Computed values

formula  space group  system  method  remark  result
Ag5Al3  Cmmm  -  rVV10  doubtful: it includes the strain energy of another functional's geometry  formation energy 0.0 eV/atom
YNiAl2  Cmcm  -  HSE06  -  calculated energy gap 0.0 eV
Cd6Te5Se  P31m  -  LDA  doubtful: it includes the strain energy of another functional's geometry  formation energy -0.4 eV/atom
NbIr  Cmmm  -  LDA  -  mean density of states in a window of roughly ±0.2 eV centred on EF 0.785 states/eV per atom; ⟨vF⟩ 4.428 10⁵ m/s
Sc2HfCo3  P4/mmm  -  HSEsol  -  volume per atom 16 Å^3/atom
HfRh2Ga  I4/mmm  -  PET-OMat-S (machine-learned potential)  -  elastic constant C44 85.51 GPa; polycrystalline Poisson's ratio ν (Hill average) 0.328; polycrystalline longitudinal elastic wave velocity vl 4.857 km s⁻¹; shear sound speed (polycrystalline) 2.459 km s⁻¹; Debye temperature from elastic wave velocities 328.5 K
MgTaAu2  P4/mmm  -  mBEEF  -  formation energy -0.4 eV/atom
bcc molybdenum  -  +0.8% biaxial strain in the (110) plane  PBEsol+DMFT  -  largest paramagnetic-state d-shell local moment at long times 0.000 μ_B; maximum equal-time d-shell moment 1.748 μ_B; quasiparticle mass enhancement factor m*/mb 1.103
Ge2CN4  Aea2  on the lattice of Si2CN4  r2SCAN  -  calculated energy gap 4.3 eV
IrCo  Fddd  -  r²SCAN+rVV10  -  mean density of states in a window of roughly ±0.4 eV centred on EF 1.105 states/eV per atom; spin polarisation of the electronic states near the Fermi level -22.77 %; highest spin moment of any atom 1.788 μ_B
CuCdZn5Se7  R3m  -  PBEsol  -  formation energy -0.5 eV/atom
NaPtPS2O2  Ima2  -  PBEsol  -  volume per atom 22 Å^3/atom